Calculated properties

According to r2SCAN+rVV10, the reaction Si-O + HBr → Si-Br + H-O of one molecule with one Si-O bond in amorphous MgSiO3 (at one 1.64 Å bond picked for a low transition state, with the attacked Si bonded to 4 O, and the leaving O to 1 Si and 2 Mg at angles of 116° and 134° to the bond, with the molecule beside it, before it reacts) (remark: a learned potential made the glass; other bonds change too) has a r(Si_attacked–O_leaving) of 1.63 Å, a Si(attacked)–Br(molecule) distance of 3.34 Å, a Br–H distance (Br from the molecule, H the transferred atom) of 1.45 Å and an interatomic distance between the departing O and the migrating H of 2.63 Å.
At the RPBE level, an isolated Al adatom on Mo(110) with a 0.5 ML (2×1) overlayer of O occupying threefold hollow sites (surface reactions not excluded) (remark: the same calculation in r2SCAN+rVV10 missed its lab check; it reacts with the surface, and a lower structure may well be missing) shows an atomic binding energy to the surface, referenced to the atom in vacuum (positive if bound) of 2.78 eV.
According to r2SCAN, an O atom (neighbours Zn at 1.99 Å (which has 3 O), Zn at 2.06 Å (4 O), In at 2.12 Å (5 O), In at 2.19 Å (6 O); 2.0 Å from the defect) at an O vacancy (charge 0; the missing O was bonded to 3 In and 1 Zn; nearest metals In at 1.8 Å, In at 2.0 Å, Zn at 2.5 Å, In at 2.7 Å and In at 3.5 Å) in a-In-Zn-O (cation ratio In:Zn = 1:3) (remark: such values missed their lab check; a learned potential made the glass; it may ionize in a larger cell) has a NQCC C_Q for ¹⁷O of -3.10 MHz and an asymmetry parameter η of the electric field gradient tensor of 0.58.
At the HSE06-D3(BJ)//r2SCAN+rVV10 level, the reaction Sc* + 3 F* + 2 pyridine(g) → Sc vacancy + ScF3(py)2(g) (py = pyridine) at a top Sc atom (originally bonded to 6 F) on sixfold-coordinated site on ScF3(100) (1.62 nm² surface cell) (remark: not checked against measurements; includes a rearrangement of the surface; the vacancy's form may be peculiar to r2SCAN+rVV10) shows an energy of the overall reaction per atom removed of 2.46 eV.
According to binary-encounter-Bethe (BEB) theory on G0W0 levels//ωB97X-D3(BJ), gaseous CHF2CH2 (name: 2,2-difluoroethyl radical) (remark: not checked against measurements) has a Maxwellian electron-impact ionization rate coefficient at Te = 2 eV of 6.1e-17 m³/s, a Maxwellian electron-impact ionization rate coefficient at Te = 3 eV of 6.2e-16 m³/s, a Maxwellian electron-impact ionization rate coefficient at Te = 5 eV of 5.2e-15 m³/s and a Maxwellian electron-impact ionization rate coefficient at Te = 10 eV of 3.4e-14 m³/s.
At the DLPNO-CCSD(T)/CBS//B3LYP-D4 plus ωB97M-V/SMD solvation level, the aqueous In–As oxidation reaction between H2O2 and the In(OH)2(H2O)–AsH2 molecular cluster model of InAs (non-concerted oxidation, 1 mol dm⁻³ etchant, no further explicit water molecules) (remark: this method missed its lab check; B3LYP-D4 and ωB97M-V disagree, so the saddle may be misplaced; the metal has fewer neighbors than in many solids, so may react far more easily than its film; the metal may hold too few waters; ωB97M-V's barriers on metals are below measured ones) shows a Gibbs free energy of activation ΔG‡ at 25 °C for the greatest climb from the reactants or any previously reached minimum of 102.4 kJ/mol and a log10(k_Eyring/s⁻¹) per bond at 25 °C with 1 mol/L etchant of -5.1.
At the r2SCAN+rVV10 with HSE06 band edges + a hydrogenic model with r2SCAN's band mass level, a K-on-Pb substitution in galena (PbS) (Fm-3m) (remark: spin-orbit coupling matters here, and is left out; this method missed its lab check) shows a transition level ε(0/-1) measured from the VBM of 0.00 eV and a transition level ε(0/-1) measured down from the CBM of 0.80 eV.
At the r2SCAN level, interstitial Au diffusion in N3Ta4 (I4/mmm) (NaCl-derived structure with ordered structural vacancies) shows a net atomic charge of Au from Bader analysis, lowest-energy state of -1.26 e, a local magnetic moment on Au in the most stable configuration of 0 Bohr magnetons, a defect relaxation volume in the ground state of 18.9 Å^3, a d_min(Au-Ta) in the lowest-energy configuration of 2.44 Å and a d_min(Au-N) in the lowest-energy configuration of 3.07 Å.
At the ωB97M-V//ωB97X-D3(BJ) level, HfI4 + SiH2Cl2 → HfHI3 + SiHCl2I (gas-phase ligand exchange) (remark: not checked against measurements) shows a ΔH_rxn at 298 K of 108.9 kJ/mol, a free enthalpy of reaction ΔrG at 100 °C and 1 bar of 97.8 kJ/mol, a free enthalpy of reaction ΔrG at 200 °C and 1 bar of 94.1 kJ/mol, a free enthalpy of reaction ΔrG at 300 °C and 1 bar of 90.2 kJ/mol and a free enthalpy of reaction ΔrG at 400 °C and 1 bar of 86.1 kJ/mol.
At the HISS level, the Fe-vacancy pair (Fe_Ga–V_Ga) in wurtzite GaN (spin-polarized, total moment 2 μB at charge state 0 and 3 μB at charge state -1) (remark: the spin is unsure; may be a broken-symmetry spin state; from an extrapolated curve; such barriers missed their lab check, and real ones can be far lower) shows a classical electron capture barrier at charge 0 from the configuration coordinate diagram of 0.77 eV and a classical hole-capture energy barrier from the crossing of the configuration-coordinate curves, initial charge -1 of 0.60 eV.
At the B3LYP-D4/C-PCM level, the first transition state in the aqueous cleavage of the Si-N bond of Si(NH2)3-NH2 (a cluster model of silicon nitride) by OH⁻ (2 further explicit waters, etchant at 1 mol/L, associative path; at this point: Si-O forms and H transfer) shows a Si–N distance to the leaving group of 1.766 Å, a magnitude of the imaginary vibrational frequency of 153 1/cm, a forming Si–O bond distance of 2.477 Å and an attack angle relative to the bond to the leaving group of 176 °.
At the r2SCAN+rVV10 level, the band of the rock of CH3 bonded to Si (mixed with the antisymmetric Si-C stretch of CH3 bonded to Si; the 3rd highest in wavenumber of 3 such; 2 modes per cell) at the reacting site after the step SiMe3(NMe2) → SiMe3* + NMe2* on clean p(2×2)-reconstructed Ge(100) surface with asymmetric dimers (cell area 1.3 nm²) (remark: not checked against measurements; the product may have lower forms) shows an infrared intensity I⊥ (per cell, field perpendicular to the surface plane) of 0.2 km/mol.